DFT results

According to r2SCAN, Ta4CoSi [I422] has a density of states within about 0.4 eV of the Fermi energy of 0.797 states/eV per atom.
At the vdW-DF-cx level, Fe_{Rh} in hexagonal Hf3In3Rh2 [P-62m] (site fraction 1/6) shows a density of states within about 0.4 eV of the Fermi energy of 0.486 states/eV per atom.
According to r2SCAN, TaW2Mo4 [I4mm] has a density of states within about 0.4 eV of the Fermi energy of 0.434 states/eV per atom.
According to LDA, triclinic In3Mg19Sn2 [P1] (dopants far apart) has a density of states within about 0.4 eV of the Fermi energy of 0.414 states/eV per atom.
At the r2SCAN+SOC level, V substituting for Zr in ZrPdAg [P4/nmm] (1 in 8) shows a density of states within about 0.4 eV of the Fermi energy of 0.541 states/eV per atom.
According to PBEsol, neutral Rh_{Ti} in tetragonal ordered Hf0.5Ti0.5Rh3 [P4/mmm] (simulation box of 32 atoms) has a density of states within about 0.4 eV of the Fermi energy of 0.891 states/eV per atom.
According to r2SCAN, In substituting for Al in PtNi3Al4 [I4/mmm] (1 in 16) has a density of states within about 0.4 eV of the Fermi energy of 0.427 states/eV per atom.
At the HSE06 level, N_{C} (site 2 of 2) in monoclinic C3Hf5Sn2 [C2/m] (site fraction 1/9) shows a density of states within about 0.4 eV of the Fermi energy of 0.254 states/eV per atom.